Relaxed structures from a DFT study of these cases:
- the Σ7 (21-30)[0001] symmetric tilt grain boundary in hcp Ru; pulled along its normal at 0 K with the lateral lattice held, 54-site bicrystal 4.3 Å across at its narrowest with boundaries 12 Å apart
- a perfect crystal of hcp Ru; pulled normal to (21-30) at 0 K with the lateral lattice held and no shear, in its smallest cell

They can include metastable forms, forms that only their symmetry keeps from distorting, and reference structures, such as a clean host or a free molecule. Many lattices were held, and may come from another functional. Learned potentials proposed many of the starting structures, and made any amorphous part.

A periodic cell (54 Ru atoms), relaxed in r2SCAN with the lattice held, which leaves a tensile stress of 0.5 GPa along z:
54
Lattice="4.2687 0 0 0 7.1651 0 0 0 24.5201" pbc="T T T"
Ru 1.061 2.718 0.566
Ru 3.197 4.32 0.601
Ru 1.064 0.131 0.982
Ru 3.198 1.69 1.783
Ru 1.063 4.826 2.075
Ru 3.197 6.312 2.343
Ru 1.063 2.242 3.141
Ru 3.197 3.796 3.309
Ru 1.063 6.859 3.841
Ru 3.198 1.212 4.3
Ru 1.063 4.301 4.789
Ru 3.197 5.852 5.045
Ru 1.063 1.73 5.751
Ru 3.197 3.265 6.003
Ru 1.063 6.357 6.53
Ru 3.197 0.722 6.942
Ru 1.063 3.799 7.458
Ru 3.197 5.333 7.689
Ru 1.063 1.249 8.418
Ru 3.197 2.783 8.693
Ru 1.063 5.85 9.124
Ru 3.197 0.205 9.576
Ru 1.063 3.27 10.179
Ru 3.197 4.842 10.29
Ru 1.063 0.714 11.202
Ru 3.197 2.18 11.451
Ru 1.062 5.512 11.66
Ru 3.197 4.45 12.825
Ru 1.062 2.849 12.86
Ru 3.196 7.037 13.244
Ru 1.062 5.478 14.043
Ru 3.197 2.342 14.335
Ru 1.062 0.856 14.603
Ru 3.196 4.926 15.401
Ru 1.062 3.372 15.569
Ru 3.196 0.31 16.101
Ru 1.062 5.957 16.559
Ru 3.197 2.868 17.049
Ru 1.062 1.317 17.305
Ru 3.196 5.439 18.011
Ru 1.062 3.904 18.263
Ru 3.196 0.812 18.79
Ru 1.062 6.447 19.202
Ru 3.196 3.37 19.718
Ru 1.061 1.836 19.949
Ru 3.196 5.921 20.679
Ru 1.062 4.386 20.953
Ru 3.196 1.319 21.384
Ru 1.062 6.964 21.836
Ru 3.196 3.899 22.44
Ru 1.062 2.327 22.551
Ru 3.197 6.454 23.463
Ru 1.063 4.989 23.712
Ru 3.196 1.656 23.92

A periodic cell (54 Ru atoms), relaxed in r2SCAN with the lattice held, which leaves a tensile stress of 13.1 GPa along z:
54
Lattice="4.2687 0 0 0 7.1651 0 0 0 25.2557" pbc="T T T"
Ru 1.062 2.733 0.58
Ru 3.196 4.373 0.61
Ru 1.062 0.161 1.132
Ru 3.197 1.717 1.831
Ru 1.063 4.82 2.175
Ru 3.197 6.322 2.493
Ru 1.062 2.243 3.227
Ru 3.197 3.79 3.429
Ru 1.063 6.854 4.003
Ru 3.197 1.219 4.422
Ru 1.062 4.3 4.935
Ru 3.197 5.85 5.218
Ru 1.062 1.73 5.91
Ru 3.197 3.27 6.173
Ru 1.062 6.347 6.738
Ru 3.197 0.723 7.131
Ru 1.062 3.789 7.675
Ru 3.196 5.326 7.927
Ru 1.062 1.246 8.636
Ru 3.196 2.779 8.946
Ru 1.062 5.83 9.392
Ru 3.196 0.199 9.8
Ru 1.062 3.267 10.46
Ru 3.196 4.828 10.599
Ru 1.062 0.681 11.464
Ru 3.196 2.181 11.734
Ru 1.062 5.513 12.018
Ru 1.062 2.793 13.238
Ru 3.197 4.433 13.208
Ru 3.196 7.006 13.76
Ru 1.062 5.449 14.459
Ru 3.197 2.347 14.803
Ru 1.062 0.844 15.121
Ru 3.196 4.924 15.855
Ru 1.062 3.377 16.057
Ru 3.197 0.312 16.631
Ru 1.062 5.948 17.05
Ru 3.197 2.866 17.563
Ru 1.062 1.316 17.846
Ru 3.196 5.437 18.538
Ru 1.062 3.897 18.801
Ru 3.196 0.82 19.366
Ru 1.062 6.444 19.759
Ru 3.196 3.378 20.303
Ru 1.062 1.84 20.555
Ru 3.196 5.921 21.264
Ru 1.062 4.388 21.574
Ru 3.196 1.336 22.02
Ru 1.062 6.968 22.427
Ru 3.196 3.899 23.088
Ru 1.062 2.338 23.227
Ru 3.196 6.485 24.091
Ru 1.062 4.985 24.362
Ru 3.196 1.653 24.645

A periodic cell (54 Ru atoms), relaxed in r2SCAN with the lattice held, which leaves a tensile stress of 22.1 GPa along z:
54
Lattice="4.2687 0 0 0 7.1651 0 0 0 25.9913" pbc="T T T"
Ru 1.065 2.761 0.598
Ru 3.199 4.44 0.604
Ru 1.065 0.215 1.325
Ru 3.2 1.773 1.886
Ru 1.065 4.835 2.281
Ru 3.199 6.352 2.645
Ru 1.065 2.266 3.316
Ru 3.199 3.807 3.57
Ru 1.064 6.875 4.166
Ru 3.199 1.243 4.547
Ru 1.065 4.326 5.087
Ru 3.199 5.873 5.393
Ru 1.064 1.751 6.071
Ru 3.199 3.299 6.332
Ru 1.064 6.361 6.949
Ru 3.198 0.747 7.325
Ru 1.064 3.797 7.89
Ru 3.198 5.34 8.159
Ru 1.064 1.263 8.856
Ru 3.198 2.795 9.201
Ru 1.063 5.835 9.65
Ru 3.198 0.21 10.023
Ru 1.063 3.298 10.715
Ru 3.198 4.836 10.9
Ru 1.063 0.664 11.7
Ru 3.198 2.232 11.954
Ru 1.064 5.529 12.379
Ru 1.064 2.736 13.599
Ru 3.198 4.415 13.594
Ru 3.198 6.961 14.322
Ru 1.064 5.402 14.882
Ru 3.198 2.341 15.277
Ru 1.064 0.824 15.642
Ru 3.198 4.91 16.311
Ru 1.064 3.369 16.566
Ru 3.198 0.301 17.161
Ru 1.064 5.933 17.542
Ru 3.199 2.85 18.083
Ru 1.064 1.303 18.389
Ru 3.199 5.425 19.067
Ru 1.065 3.877 19.328
Ru 3.199 0.815 19.945
Ru 1.065 6.429 20.322
Ru 3.199 3.379 20.886
Ru 1.065 1.836 21.155
Ru 3.199 5.913 21.853
Ru 1.065 4.381 22.197
Ru 3.199 1.34 22.646
Ru 1.065 6.965 23.018
Ru 3.199 3.878 23.712
Ru 1.065 2.339 23.896
Ru 3.199 6.512 24.696
Ru 1.065 4.944 24.951
Ru 3.199 1.647 25.375

A periodic cell (54 Ru atoms), relaxed in r2SCAN with the lattice held, which leaves a tensile stress of 28.5 GPa along z:
54
Lattice="4.2687 0 0 0 7.1651 0 0 0 26.727" pbc="T T T"
Ru 1.067 2.789 0.619
Ru 3.201 4.493 0.589
Ru 1.067 0.264 1.52
Ru 3.201 1.837 1.944
Ru 1.067 4.855 2.391
Ru 3.201 6.381 2.794
Ru 1.067 2.297 3.419
Ru 3.201 3.832 3.73
Ru 1.066 6.901 4.321
Ru 3.201 1.269 4.673
Ru 1.067 4.354 5.257
Ru 3.201 5.903 5.574
Ru 1.066 1.773 6.231
Ru 3.201 3.327 6.494
Ru 1.067 6.381 7.163
Ru 3.201 0.775 7.528
Ru 1.066 3.808 8.101
Ru 3.201 5.358 8.384
Ru 1.066 1.281 9.081
Ru 3.201 2.815 9.451
Ru 1.066 5.847 9.897
Ru 3.201 0.225 10.25
Ru 1.066 3.321 10.964
Ru 3.201 4.85 11.188
Ru 1.066 0.639 11.926
Ru 3.201 2.277 12.182
Ru 1.067 5.529 12.732
Ru 1.067 2.683 13.954
Ru 3.201 4.387 13.983
Ru 3.201 6.913 14.885
Ru 1.067 5.341 15.308
Ru 3.201 2.322 15.756
Ru 1.067 0.796 16.159
Ru 3.201 4.881 16.782
Ru 1.067 3.346 17.094
Ru 3.202 0.276 17.685
Ru 1.067 5.908 18.037
Ru 3.202 2.824 18.621
Ru 1.067 1.275 18.938
Ru 3.202 5.405 19.596
Ru 1.067 3.851 19.859
Ru 3.201 0.797 20.527
Ru 1.067 6.403 20.891
Ru 3.202 3.369 21.465
Ru 1.067 1.82 21.748
Ru 3.201 5.896 22.444
Ru 1.067 4.362 22.815
Ru 3.202 1.33 23.261
Ru 1.067 6.952 23.613
Ru 3.201 3.856 24.328
Ru 1.067 2.327 24.552
Ru 3.201 6.538 25.291
Ru 1.067 4.901 25.547
Ru 3.201 1.647 26.095

A periodic cell (54 Ru atoms), relaxed in r2SCAN with the lattice held, which leaves a tensile stress of 30.8 GPa along z:
54
Lattice="4.2687 0 0 0 7.1651 0 0 0 27.4626" pbc="T T T"
Ru 3.205 4.334 0.341
Ru 1.071 2.781 0.608
Ru 1.071 0.345 1.756
Ru 3.205 1.967 2.028
Ru 1.071 4.891 2.47
Ru 3.205 6.434 2.977
Ru 1.07 2.374 3.585
Ru 3.205 3.909 3.933
Ru 1.07 6.958 4.486
Ru 3.205 1.322 4.777
Ru 1.07 4.422 5.488
Ru 3.205 5.975 5.775
Ru 1.07 1.825 6.362
Ru 3.204 3.383 6.661
Ru 1.07 6.452 7.391
Ru 3.205 0.857 7.748
Ru 1.07 3.863 8.263
Ru 3.205 5.41 8.579
Ru 1.071 1.346 9.332
Ru 3.205 2.89 9.684
Ru 1.07 5.892 10.115
Ru 3.205 0.285 10.461
Ru 1.071 3.39 11.226
Ru 3.205 4.91 11.463
Ru 1.071 0.65 12.114
Ru 3.205 2.327 12.371
Ru 1.071 5.559 13.083
Ru 1.071 2.86 14.04
Ru 3.206 4.397 14.332
Ru 3.206 6.824 15.511
Ru 1.072 5.197 15.763
Ru 3.206 2.281 16.215
Ru 1.072 0.737 16.729
Ru 3.207 4.797 17.333
Ru 1.072 3.261 17.684
Ru 3.207 0.215 18.235
Ru 1.072 5.851 18.52
Ru 3.207 2.751 19.242
Ru 1.073 1.198 19.526
Ru 3.207 5.35 20.106
Ru 1.072 3.793 20.409
Ru 3.207 0.723 21.142
Ru 1.072 6.318 21.499
Ru 3.207 3.315 22.012
Ru 1.072 1.767 22.328
Ru 3.206 5.832 23.085
Ru 1.072 4.289 23.436
Ru 3.207 1.287 23.864
Ru 1.072 6.894 24.21
Ru 3.206 3.79 24.979
Ru 1.072 2.269 25.21
Ru 3.206 6.526 25.864
Ru 1.071 4.852 26.124
Ru 3.205 1.62 26.825

A periodic cell (54 Ru atoms), relaxed in r2SCAN with the lattice held, which leaves a tensile stress of 30.9 GPa along z:
54
Lattice="4.2687 0 0 0 7.1651 0 0 0 27.6464" pbc="T T T"
Ru 3.205 4.285 0.265
Ru 1.07 2.774 0.587
Ru 1.07 0.372 1.823
Ru 3.204 2.006 2.043
Ru 1.071 4.914 2.524
Ru 3.204 6.465 3.041
Ru 1.07 2.404 3.633
Ru 3.204 3.939 3.985
Ru 1.07 6.987 4.54
Ru 3.204 1.35 4.817
Ru 1.07 4.45 5.547
Ru 3.204 6.005 5.832
Ru 1.07 1.853 6.403
Ru 3.204 3.41 6.712
Ru 1.07 6.481 7.449
Ru 3.205 0.887 7.804
Ru 1.07 3.888 8.313
Ru 3.205 5.437 8.632
Ru 1.07 1.374 9.392
Ru 3.205 2.918 9.743
Ru 1.07 5.916 10.172
Ru 3.205 0.312 10.517
Ru 1.071 3.417 11.284
Ru 3.205 4.935 11.531
Ru 1.07 0.667 12.165
Ru 3.205 2.35 12.42
Ru 1.071 5.581 13.162
Ru 1.071 2.897 14.08
Ru 3.205 4.404 14.408
Ru 3.205 6.804 15.652
Ru 1.071 5.169 15.867
Ru 3.205 2.262 16.357
Ru 1.071 0.71 16.872
Ru 3.206 4.773 17.46
Ru 1.071 3.237 17.814
Ru 3.206 0.189 18.369
Ru 1.071 5.826 18.645
Ru 3.206 2.727 19.375
Ru 1.071 1.172 19.66
Ru 3.206 5.324 20.231
Ru 1.071 3.767 20.54
Ru 3.205 0.696 21.277
Ru 1.071 6.291 21.631
Ru 3.205 3.289 22.141
Ru 1.071 1.741 22.461
Ru 3.205 5.805 23.219
Ru 1.071 4.261 23.571
Ru 3.205 1.261 24
Ru 1.07 6.867 24.344
Ru 3.205 3.762 25.112
Ru 1.07 2.243 25.358
Ru 3.205 6.511 25.992
Ru 1.07 4.829 26.249
Ru 3.205 1.598 26.988

A periodic cell (54 Ru atoms), relaxed in PBEsol with the lattice held, which leaves a tensile stress of 1.0 GPa along z:
54
Lattice="4.244 0 0 0 7.1236 0 0 0 24.3781" pbc="T T T"
Ru 1.059 2.693 0.562
Ru 3.181 4.279 0.594
Ru 1.059 0.119 0.939
Ru 3.181 1.674 1.768
Ru 1.06 4.794 2.058
Ru 3.181 6.273 2.317
Ru 1.059 2.227 3.12
Ru 3.181 3.772 3.286
Ru 1.059 6.815 3.812
Ru 3.181 1.201 4.27
Ru 1.059 4.273 4.756
Ru 3.181 5.813 5.012
Ru 1.059 1.718 5.713
Ru 3.181 3.245 5.964
Ru 1.059 6.317 6.488
Ru 3.181 0.714 6.895
Ru 1.059 3.774 7.412
Ru 3.181 5.301 7.644
Ru 1.059 1.236 8.365
Ru 3.181 2.76 8.636
Ru 1.059 5.816 9.072
Ru 3.181 0.203 9.527
Ru 1.059 3.248 10.113
Ru 3.181 4.807 10.226
Ru 1.059 0.719 11.139
Ru 3.181 2.181 11.38
Ru 1.06 5.47 11.586
Ru 1.059 2.844 12.783
Ru 3.181 4.429 12.752
Ru 3.181 7.003 13.127
Ru 1.059 5.449 13.957
Ru 3.181 2.329 14.247
Ru 1.059 0.85 14.506
Ru 3.181 4.895 15.309
Ru 1.059 3.35 15.475
Ru 3.181 0.307 16.001
Ru 1.059 5.921 16.459
Ru 3.181 2.85 16.945
Ru 1.059 1.309 17.201
Ru 3.181 5.403 17.902
Ru 1.059 3.877 18.153
Ru 3.181 0.805 18.677
Ru 1.059 6.408 19.084
Ru 3.181 3.348 19.601
Ru 1.059 1.821 19.833
Ru 3.181 5.886 20.554
Ru 1.059 4.362 20.825
Ru 3.181 1.306 21.261
Ru 1.059 6.919 21.715
Ru 3.181 3.874 22.302
Ru 1.059 2.315 22.415
Ru 3.181 6.403 23.328
Ru 1.059 4.942 23.569
Ru 3.181 1.651 23.776

A periodic cell (54 Ru atoms), relaxed in PBEsol with the lattice held, which leaves a tensile stress of 14.1 GPa along z:
54
Lattice="4.244 0 0 0 7.1236 0 0 0 25.1095" pbc="T T T"
Ru 1.053 2.717 0.578
Ru 3.175 4.34 0.608
Ru 1.054 0.149 1.077
Ru 3.175 1.702 1.816
Ru 1.054 4.791 2.163
Ru 3.175 6.288 2.466
Ru 1.053 2.231 3.205
Ru 3.175 3.769 3.406
Ru 1.053 6.815 3.977
Ru 3.175 1.212 4.392
Ru 1.053 4.274 4.903
Ru 3.175 5.815 5.185
Ru 1.053 1.721 5.873
Ru 3.175 3.253 6.136
Ru 1.053 6.31 6.695
Ru 3.175 0.718 7.084
Ru 1.053 3.767 7.63
Ru 3.175 5.297 7.883
Ru 1.053 1.236 8.581
Ru 3.175 2.76 8.888
Ru 1.053 5.799 9.341
Ru 3.175 0.2 9.748
Ru 1.053 3.245 10.398
Ru 3.175 4.798 10.535
Ru 1.053 0.684 11.399
Ru 3.175 2.175 11.67
Ru 1.053 5.468 11.942
Ru 3.175 4.411 13.133
Ru 1.053 2.788 13.163
Ru 3.176 6.979 13.63
Ru 1.053 5.425 14.37
Ru 3.176 2.336 14.718
Ru 1.053 0.839 15.02
Ru 3.175 4.896 15.76
Ru 1.054 3.358 15.96
Ru 3.175 0.312 16.531
Ru 1.053 5.915 16.947
Ru 3.175 2.853 17.457
Ru 1.053 1.311 17.74
Ru 3.175 5.406 18.428
Ru 1.053 3.874 18.691
Ru 3.175 0.817 19.249
Ru 1.053 6.409 19.639
Ru 3.175 3.36 20.185
Ru 1.053 1.83 20.437
Ru 3.176 5.891 21.136
Ru 1.053 4.367 21.443
Ru 3.176 1.328 21.896
Ru 1.053 6.927 22.303
Ru 3.175 3.882 22.952
Ru 1.053 2.33 23.09
Ru 3.176 6.444 23.954
Ru 1.054 4.953 24.225
Ru 3.175 1.659 24.497

A periodic cell (54 Ru atoms), relaxed in PBEsol with the lattice held, which leaves a tensile stress of 23.6 GPa along z:
54
Lattice="4.244 0 0 0 7.1236 0 0 0 25.8408" pbc="T T T"
Ru 1.053 2.74 0.594
Ru 3.175 4.402 0.61
Ru 1.054 0.188 1.254
Ru 3.176 1.746 1.867
Ru 1.054 4.794 2.274
Ru 3.176 6.307 2.617
Ru 1.054 2.241 3.293
Ru 3.176 3.774 3.544
Ru 1.054 6.824 4.137
Ru 3.176 1.226 4.517
Ru 1.054 4.285 5.052
Ru 3.176 5.826 5.358
Ru 1.054 1.73 6.033
Ru 3.176 3.268 6.298
Ru 1.054 6.311 6.902
Ru 3.176 0.729 7.277
Ru 1.054 3.763 7.846
Ru 3.176 5.298 8.113
Ru 1.054 1.24 8.8
Ru 3.176 2.765 9.142
Ru 1.054 5.791 9.601
Ru 3.176 0.199 9.969
Ru 1.054 3.259 10.657
Ru 3.176 4.793 10.837
Ru 1.054 0.654 11.637
Ru 3.175 2.201 11.903
Ru 1.054 5.47 12.302
Ru 1.054 2.721 13.53
Ru 3.177 4.381 13.515
Ru 3.177 6.933 14.175
Ru 1.054 5.376 14.788
Ru 3.176 2.328 15.195
Ru 1.054 0.814 15.537
Ru 3.176 4.88 16.214
Ru 1.054 3.348 16.465
Ru 3.176 0.298 17.058
Ru 1.054 5.896 17.437
Ru 3.176 2.837 17.972
Ru 1.054 1.296 18.279
Ru 3.176 5.392 18.954
Ru 1.054 3.853 19.218
Ru 3.176 0.811 19.823
Ru 1.054 6.393 20.198
Ru 3.175 3.358 20.766
Ru 1.054 1.823 21.034
Ru 3.175 5.881 21.72
Ru 1.053 4.357 22.063
Ru 3.176 1.331 22.521
Ru 1.053 6.922 22.89
Ru 3.175 3.862 23.578
Ru 1.053 2.328 23.757
Ru 3.176 6.467 24.557
Ru 1.053 4.92 24.823
Ru 3.175 1.651 25.222

A periodic cell (54 Ru atoms), relaxed in PBEsol with the lattice held, which leaves a tensile stress of 30.0 GPa along z:
54
Lattice="4.244 0 0 0 7.1236 0 0 0 26.5722" pbc="T T T"
Ru 1.055 2.767 0.609
Ru 3.177 4.456 0.603
Ru 1.054 0.239 1.463
Ru 3.176 1.809 1.922
Ru 1.055 4.811 2.381
Ru 3.176 6.335 2.765
Ru 1.054 2.268 3.387
Ru 3.176 3.796 3.697
Ru 1.054 6.847 4.289
Ru 3.176 1.251 4.639
Ru 1.054 4.311 5.215
Ru 3.176 5.853 5.533
Ru 1.054 1.75 6.19
Ru 3.175 3.294 6.456
Ru 1.053 6.328 7.109
Ru 3.176 0.754 7.473
Ru 1.053 3.772 8.05
Ru 3.176 5.313 8.333
Ru 1.054 1.257 9.02
Ru 3.175 2.784 9.387
Ru 1.054 5.801 9.844
Ru 3.176 0.212 10.187
Ru 1.054 3.284 10.901
Ru 3.176 4.807 11.122
Ru 1.054 0.629 11.847
Ru 3.176 2.246 12.121
Ru 1.054 5.472 12.652
Ru 1.055 2.659 13.89
Ru 3.177 4.348 13.895
Ru 3.177 6.876 14.748
Ru 1.055 5.305 15.208
Ru 3.177 2.303 15.668
Ru 1.055 0.779 16.051
Ru 3.177 4.846 16.673
Ru 1.055 3.318 16.983
Ru 3.177 0.267 17.574
Ru 1.056 5.864 17.925
Ru 3.177 2.803 18.501
Ru 1.055 1.261 18.819
Ru 3.178 5.364 19.476
Ru 1.055 3.82 19.742
Ru 3.177 0.786 20.395
Ru 1.055 6.359 20.758
Ru 3.177 3.342 21.335
Ru 1.055 1.801 21.619
Ru 3.177 5.857 22.306
Ru 1.055 4.33 22.673
Ru 3.177 1.313 23.129
Ru 1.055 6.902 23.473
Ru 3.177 3.83 24.187
Ru 1.055 2.307 24.407
Ru 3.177 6.485 25.133
Ru 1.055 4.868 25.406
Ru 3.177 1.642 25.937

A periodic cell (54 Ru atoms), relaxed in PBEsol with the lattice held, which leaves a tensile stress of 33.0 GPa along z:
54
Lattice="4.244 0 0 0 7.1236 0 0 0 27.3035" pbc="T T T"
Ru 3.181 4.341 0.384
Ru 1.059 2.766 0.6
Ru 1.059 0.32 1.705
Ru 3.18 1.938 2.009
Ru 1.058 4.837 2.447
Ru 3.18 6.376 2.933
Ru 1.058 2.333 3.554
Ru 3.18 3.862 3.904
Ru 1.058 6.889 4.441
Ru 3.181 1.292 4.743
Ru 1.059 4.368 5.449
Ru 3.18 5.913 5.737
Ru 1.058 1.786 6.324
Ru 3.18 3.335 6.621
Ru 1.058 6.385 7.343
Ru 3.18 0.821 7.699
Ru 1.058 3.808 8.216
Ru 3.18 5.35 8.533
Ru 1.059 1.305 9.276
Ru 3.181 2.841 9.633
Ru 1.059 5.827 10.067
Ru 3.181 0.253 10.403
Ru 1.058 3.332 11.18
Ru 3.18 4.851 11.405
Ru 1.058 0.626 12.041
Ru 3.18 2.285 12.323
Ru 1.059 5.486 13.012
Ru 1.059 2.777 14.026
Ru 3.181 4.348 14.25
Ru 3.181 6.792 15.362
Ru 1.059 5.173 15.661
Ru 3.181 2.277 16.099
Ru 1.059 0.736 16.589
Ru 3.181 4.779 17.209
Ru 1.059 3.25 17.56
Ru 3.181 0.224 18.096
Ru 1.059 5.821 18.397
Ru 3.18 2.745 19.107
Ru 1.058 1.2 19.393
Ru 3.181 5.327 19.977
Ru 1.058 3.778 20.276
Ru 3.18 0.729 21
Ru 1.058 6.292 21.355
Ru 3.18 3.306 21.872
Ru 1.058 1.764 22.188
Ru 3.18 5.809 22.932
Ru 1.059 4.272 23.29
Ru 3.18 1.287 23.722
Ru 1.058 6.861 24.058
Ru 3.18 3.782 24.837
Ru 1.058 2.262 25.06
Ru 3.18 6.488 25.697
Ru 1.059 4.828 25.981
Ru 3.181 1.628 26.666

A periodic cell (54 Ru atoms), relaxed in PBEsol with the lattice held, which leaves a tensile stress of 33.1 GPa along z:
54
Lattice="4.244 0 0 0 7.1236 0 0 0 27.6692" pbc="T T T"
Ru 3.181 4.265 0.26
Ru 1.059 2.76 0.58
Ru 1.058 0.378 1.832
Ru 3.18 2.017 2.051
Ru 1.058 4.881 2.535
Ru 3.18 6.438 3.05
Ru 1.058 2.394 3.651
Ru 3.18 3.926 4.004
Ru 1.058 6.949 4.543
Ru 3.18 1.35 4.822
Ru 1.058 4.427 5.559
Ru 3.18 5.975 5.842
Ru 1.058 1.845 6.403
Ru 3.18 3.394 6.717
Ru 1.058 6.447 7.452
Ru 3.18 0.886 7.803
Ru 1.058 3.867 8.308
Ru 3.18 5.408 8.631
Ru 1.058 1.367 9.386
Ru 3.18 2.906 9.74
Ru 1.058 5.882 10.173
Ru 3.18 0.314 10.507
Ru 1.058 3.395 11.288
Ru 3.18 4.911 11.537
Ru 1.058 0.666 12.134
Ru 3.181 2.337 12.409
Ru 1.059 5.534 13.176
Ru 1.058 2.868 14.074
Ru 3.18 4.368 14.404
Ru 3.181 6.742 15.681
Ru 1.058 5.1 15.886
Ru 3.18 2.241 16.383
Ru 1.059 0.682 16.898
Ru 3.18 4.728 17.497
Ru 1.058 3.196 17.851
Ru 3.18 0.173 18.39
Ru 1.059 5.773 18.667
Ru 3.181 2.696 19.407
Ru 1.058 1.148 19.69
Ru 3.18 5.278 20.248
Ru 1.058 3.73 20.563
Ru 3.18 0.676 21.301
Ru 1.059 6.237 21.651
Ru 3.181 3.258 22.156
Ru 1.059 1.717 22.479
Ru 3.181 5.759 23.236
Ru 1.059 4.22 23.59
Ru 3.181 1.244 24.02
Ru 1.059 6.812 24.353
Ru 3.181 3.731 25.14
Ru 1.059 2.215 25.383
Ru 3.181 6.46 25.981
Ru 1.059 4.789 26.26
Ru 3.181 1.594 27.021

A periodic cell (54 Ru atoms), relaxed in RPBE with the lattice held, which leaves a tensile stress of 0.4 GPa along z:
54
Lattice="4.3113 0 0 0 7.2367 0 0 0 24.765" pbc="T T T"
Ru 1.075 2.739 0.572
Ru 3.231 4.353 0.605
Ru 1.076 0.127 0.98
Ru 3.231 1.703 1.799
Ru 1.075 4.867 2.096
Ru 3.231 6.369 2.364
Ru 1.075 2.259 3.172
Ru 3.231 3.828 3.342
Ru 1.075 6.92 3.879
Ru 3.23 1.217 4.34
Ru 1.075 4.337 4.835
Ru 3.23 5.903 5.094
Ru 1.075 1.741 5.807
Ru 3.231 3.291 6.061
Ru 1.074 6.414 6.594
Ru 3.231 0.722 7.007
Ru 1.075 3.83 7.531
Ru 3.23 5.38 7.766
Ru 1.075 1.253 8.499
Ru 3.23 2.802 8.777
Ru 1.075 5.902 9.215
Ru 3.23 0.2 9.671
Ru 1.075 3.296 10.276
Ru 3.23 4.882 10.391
Ru 1.075 0.719 11.313
Ru 3.231 2.203 11.562
Ru 1.074 5.555 11.774
Ru 1.075 2.874 12.989
Ru 3.23 4.489 12.955
Ru 3.232 7.101 13.362
Ru 1.076 5.524 14.182
Ru 3.231 2.36 14.479
Ru 1.075 0.858 14.746
Ru 3.232 4.968 15.555
Ru 1.076 3.399 15.725
Ru 3.232 0.307 16.262
Ru 1.076 6.01 16.723
Ru 3.231 2.89 17.217
Ru 1.076 1.324 17.477
Ru 3.231 5.486 18.19
Ru 1.075 3.936 18.444
Ru 3.231 0.813 18.976
Ru 1.076 6.505 19.39
Ru 3.232 3.397 19.913
Ru 1.076 1.847 20.148
Ru 3.231 5.974 20.882
Ru 1.075 4.425 21.159
Ru 3.231 1.325 21.597
Ru 1.075 7.027 22.054
Ru 3.231 3.932 22.658
Ru 1.075 2.346 22.773
Ru 3.231 6.508 23.696
Ru 1.075 5.024 23.944
Ru 3.23 1.672 24.156

A periodic cell (54 Ru atoms), relaxed in RPBE with the lattice held, which leaves a tensile stress of 11.6 GPa along z:
54
Lattice="4.3113 0 0 0 7.2367 0 0 0 25.5079" pbc="T T T"
Ru 1.073 2.757 0.589
Ru 3.229 4.41 0.618
Ru 1.074 0.158 1.128
Ru 3.23 1.732 1.849
Ru 1.074 4.864 2.202
Ru 3.229 6.383 2.516
Ru 1.074 2.264 3.26
Ru 3.23 3.826 3.465
Ru 1.074 6.921 4.046
Ru 3.229 1.228 4.465
Ru 1.074 4.341 4.983
Ru 3.229 5.906 5.27
Ru 1.074 1.746 5.969
Ru 3.23 3.302 6.235
Ru 1.074 6.409 6.805
Ru 3.23 0.728 7.199
Ru 1.074 3.825 7.753
Ru 3.23 5.378 8.007
Ru 1.074 1.255 8.718
Ru 3.23 2.803 9.032
Ru 1.074 5.888 9.488
Ru 3.23 0.199 9.897
Ru 1.074 3.3 10.559
Ru 3.23 4.874 10.704
Ru 1.074 0.688 11.575
Ru 3.23 2.21 11.846
Ru 1.074 5.559 12.137
Ru 3.229 4.472 13.343
Ru 1.074 2.819 13.372
Ru 3.23 7.071 13.883
Ru 1.074 5.496 14.603
Ru 3.23 2.366 14.956
Ru 1.074 0.846 15.27
Ru 3.229 4.966 16.013
Ru 1.074 3.403 16.219
Ru 3.23 0.308 16.8
Ru 1.074 6 17.219
Ru 3.229 2.888 17.738
Ru 1.074 1.323 18.024
Ru 3.229 5.483 18.723
Ru 1.074 3.928 18.988
Ru 3.229 0.821 19.559
Ru 1.074 6.502 19.953
Ru 3.229 3.405 20.507
Ru 1.074 1.851 20.761
Ru 3.23 5.974 21.472
Ru 1.074 4.427 21.786
Ru 3.229 1.342 22.242
Ru 1.074 7.031 22.651
Ru 3.229 3.93 23.313
Ru 1.074 2.356 23.458
Ru 3.229 6.542 24.329
Ru 1.074 5.021 24.6
Ru 3.23 1.671 24.891

A periodic cell (54 Ru atoms), relaxed in RPBE with the lattice held, which leaves a tensile stress of 19.4 GPa along z:
54
Lattice="4.3113 0 0 0 7.2367 0 0 0 26.2509" pbc="T T T"
Ru 1.078 2.783 0.606
Ru 3.233 4.475 0.615
Ru 1.077 0.208 1.324
Ru 3.233 1.783 1.901
Ru 1.077 4.874 2.313
Ru 3.233 6.409 2.671
Ru 1.077 2.28 3.347
Ru 3.233 3.836 3.607
Ru 1.077 6.936 4.209
Ru 3.233 1.247 4.59
Ru 1.077 4.359 5.136
Ru 3.233 5.922 5.446
Ru 1.077 1.761 6.13
Ru 3.233 3.323 6.395
Ru 1.077 6.416 7.015
Ru 3.233 0.744 7.393
Ru 1.077 3.826 7.969
Ru 3.233 5.385 8.24
Ru 1.078 1.265 8.937
Ru 3.233 2.812 9.288
Ru 1.078 5.886 9.747
Ru 3.233 0.203 10.117
Ru 1.077 3.32 10.816
Ru 3.233 4.874 11.004
Ru 1.077 0.661 11.807
Ru 3.233 2.248 12.07
Ru 1.077 5.566 12.499
Ru 1.077 2.752 13.742
Ru 3.233 4.444 13.731
Ru 3.234 7.021 14.448
Ru 1.078 5.444 15.027
Ru 3.234 2.354 15.44
Ru 1.078 0.818 15.797
Ru 3.234 4.947 16.472
Ru 1.078 3.391 16.732
Ru 3.234 0.291 17.335
Ru 1.078 5.981 17.715
Ru 3.233 2.869 18.262
Ru 1.078 1.305 18.571
Ru 3.234 5.467 19.255
Ru 1.078 3.904 19.521
Ru 3.234 0.812 20.141
Ru 1.078 6.483 20.519
Ru 3.233 3.401 21.094
Ru 1.078 1.842 21.366
Ru 3.233 5.962 22.063
Ru 1.078 4.415 22.413
Ru 3.233 1.341 22.873
Ru 1.077 7.024 23.243
Ru 3.233 3.906 23.941
Ru 1.077 2.353 24.129
Ru 3.233 6.566 24.933
Ru 1.077 4.978 25.195
Ru 3.233 1.661 25.625
